DFT results

Compound & Case & Functional & Remark & Result \\
\hline
fluorinated monoclinic HfO2(-111), with 18.3 F per nm², after 4.6 exchanges per nm² of O for 2 F & one impact of a neutral 25 eV Ar atom, incident along the normal, aimed at a point 0.1 Å from the highest Hf atom, on a line that passes 1.35 Å from F 1.2 Å above the top and 1.67 Å from F 1.0 Å above the top, slab at 0 K, at the moment of the greatest force on the projectile & r²SCAN molecular dynamics & the total energy wasn't well conserved; one trajectory, not a mean & kinetic energy of the projectile 1.28 eV \\
Si(100)-(2×1), with one Br on each dimer atom & one impact of a neutral 5 eV F atom, incident along the normal, aimed at a point 0.1 Å from the highest Si atom, on a line that passes 0.77 Å from Br 2.1 Å above the top and 0.10 Å from Si at the top, slab at 0 K, depths below the host's highest atom, negative above it & r²SCAN molecular dynamics & one trajectory, not a mean & kinetic energy of the projectile (at 1.2 fs) 5.45 eV; kinetic energy of the projectile (at 9.7 fs) 5.54 eV; kinetic energy of the projectile (at 18 fs) 5.71 eV; kinetic energy of the projectile (at 26.5 fs) 4.16 eV; kinetic energy of the projectile (at 31.2 fs) 1.86 eV; kinetic energy of the projectile (at 40.4 fs) 3.18 eV \\